Simulation summary

amorphous InGaZnO4 of low density (5.53 g/cm³), In atom (bonded to 6 O; to 5 O without the defect; 3.98 Å from the defect) at an O vacancy holding one H (charge -1; as H on metal; the missing O was bonded to 1 In and 2 Zn; nearest metals Zn at 1.2 Å, In at 1.9 Å, Zn at 2.1 Å, Ga at 3.1 Å and Zn at 3.7 Å) by LAK on r2SCAN geometries (remark: such values missed their lab check, which had only other elements; a learned potential made the glass; metals trap two of the electrons, and in HSE06 such forms are almost never as stable as charge +1; includes a lasting rearrangement of the glass) → ¹¹⁵In NQCC (C_Q) 217 MHz